Simulation summary

formula	case	functional	remark	result
mono-Cl-terminated Si(100)-(2×1) (one Cl bonded to each dimer atom)	etch step F(g) → F (on the site's own Si), with the surface's Si-Si (the named bond) parted (the first reaction of F• near the Si-Si back bond of (*Si)2SiCl2; once the site has reacted with 1 Cl2), 1.18 nm² surface cell	RPBE//r²SCAN+rVV10	not checked against measurements; includes the strain of a crowded layer; its electronic state is in doubt	reaction energy with the separated reactants as the zero of energy -4.03 eV
otherwise H-covered diamond(001)-2×1	reaction C2H2(g) → C2H2* (addition to dangling bonds; one C atom bonds to the bare site) at a bare C atom, a neighbouring C bears H, 1.01 nm² cell	transition-state theory on ωB97M-V//r²SCAN+rVV10	r2SCAN+rVV10 missed its lab check on barriers	log10(rate/s⁻¹) per free site from the gas at 1 Torr, 700 °C 2.9; log10(rate/s⁻¹) per free site from the gas at 1 Torr, 900 °C 3.0; log10(rate/s⁻¹) per free site from the gas at 1 Torr, 1100 °C 3.2
LaF3(0001)	ligand transfer F* + BBr3 → Br* + BFBr2, which hands Br to a top La atom (originally bonded to 9 F), 1.33 nm² cell	HSE06-D3(BJ)//r²SCAN+rVV10	r2SCAN+rVV10 missed its lab check on barriers; a lower path may exist	E_a from the adsorbed state 0.63 eV; transition-state energy vs. reactants at infinite separation -0.99 eV; reverse barrier from the adsorbed products 1.42 eV
alpha-aluminum(III) oxide	Hf–Zn complex (Hf(Al)–Zn(Al)), charge +1, spin 1/2, about C1 symmetry, nucleus: Zn with 6 O at 1.91 to 2.19 Å, part of the defect, 1.95 Å from the atom with the most spin	HSE06	HSE06, which gave the structure, may spread the hole too far; the isotropic part lacks core polarization	principal component of A(⁶⁷Zn) with the smallest absolute value -37.2 MHz; intermediate-magnitude principal value of the ⁶⁷Zn hyperfine tensor -79.9 MHz; principal component of A(⁶⁷Zn) with the largest absolute value -88.1 MHz